First-principles data

1. NbSnS2 (P63/mmc), Al(Sn) center, 1 in 8: revTPSS density of states within about 0.4 eV of the Fermi level 0.335 states/eV per atom
2. Ti3C2Ge (P63/mmc), Zr(Ti) center (3-fold site), 5.56% Zr: r2SCAN density of states within about 0.4 eV of the Fermi level 0.299 states/eV per atom
3. NaSn2 (C2/m), Pb(Sn) center (site 2 of 5), 1 in 16: r2SCAN (remark: doubtful: it includes the strain energy of another functional's geometry) substitution energy 0.15 eV
4. In2GaAlAs4 (R3m), As(In)^{0} center (site 1 of 2), 32-atom cell: r2SCAN computed gap between filled and empty levels 0.000 eV
5. ScAlB2N4 (Pm): PBEsol computed band gap 2.12 eV
6. LaNO4 (I41/amd): PBEsol (remark: doubtful: it includes the strain energy of another functional's geometry) formation energy -1.52 eV/atom
7. CdHgSTe (R3m), (11-20) surface, 8.7 Å film: LDA electron affinity 4.53 eV
8. indium gallium zinc oxide (R3m), Al(Zn) center, 1 in 7: PBE lattice constant a 3.360 Å, lattice constant c 26.06 Å, mean distance from the doped site to its 4 nearest neighbours 1.834 Å, change in volume per atom 0.044 %
9. GaAl5Sb6 (Pm), Ga(Al)^{0} center (site 3 of 5), 24-atom cell: PBE+D3 computed widest gap near the Fermi level 0.745 eV, computed gap between filled and empty levels 0.745 eV
10. copper zinc tin sulfide (I-42m), Zn(Sn)^{0} center, 32-atom cell, from the pure elements: PBEsol (remark: doubtful: it includes the strain energy of another functional's geometry) formation energy 0.31 eV
11. Ta2NbC3 (P-3m1), Nb(Ta)^{0} center, 24-atom cell, from the pure elements: PET-OMAD-S (machine-learned potential) formation energy 0.11 eV
12. WMo2S6 (Cm): CHGNet 0.3.0+D3(BJ) (machine-learned potential) volume 17.5 Å³/atom
13. Ti4MoN5 (C2/m): PBEsol formation energy -1.63 eV/atom
14. carbon (Fmmm), two-dimensional crystal, 3 layers: LDA cleavage energy 0.12 J/m2
15. ordered Hg0.5Zn0.5S (P63mc), Ga(Hg) center, 1 in 8: PBEsol computed widest gap near the Fermi level 0.242 eV, computed gap between filled and empty levels 0.000 eV
16. (110)-oriented Nb2TaCN2 surface (I4mm), 8.8 Å film: LDA density of states within about 0.2 eV of the Fermi level 0.410 states/eV per atom
17. Bi2Te3, neutral Te vacancy (3-fold site) in a sheet, 35-atom cell: PBEsol electron affinity 4.43 eV
18. NiAs-type titanium(II) sulfide: PBEsol density of states within about 0.2 eV of the Fermi level 0.614 states/eV per atom, mean Fermi velocity 2.723 10⁵ m/s
19. (001)-oriented ε-dititanium nitride surface (P42/mnm), 6.0 Å film: revPBE surface energy 2.61 J/m2
20. Si3As4 (P-43m), H(i)^{0} center, 28-atom cell: LDA largest shift of a host atom 0.435 Å
21. Sc3InGa2N6 (Cm), neutral In-on-Sc antisite (site 2 of 3), 24-atom cell: rev-vdW-DF2 computed widest gap near the Fermi level 1.794 eV, computed gap between filled and empty levels 1.794 eV
22. K3NaBa2Sn2O8 (P1): MACE-MPA-0 (machine-learned potential) formation energy -1.88 eV/atom
23. MgHg3S2O2 (P3m1): r2SCAN+D4 volume 19.9 Å³/atom
24. WMo2ReS8 (Pmm2), P(S) center (next to 1 Mo and 2 W), 6.25% P: PBE+D3(BJ) density of states within about 0.4 eV of the Fermi level 0.262 states/eV per atom